Computed values

| Crystal | Case | Method | Remark | Adsorption energy of P relative to gas-phase PH$_3$ − 3/2 H$_2$ (negative = exothermic) [eV] |
|---|---|---|---|---|
| P adsorbed on Ni/Si-terminated NiSi(111) | axes b < a < c, 1.3 P atoms/nm², most stable site | r2SCAN+rVV10 on rescaled rev-vdW-DF2 geometries | the same calculation in rev-vdW-DF2 missed its lab check on pure metals | -1.30 |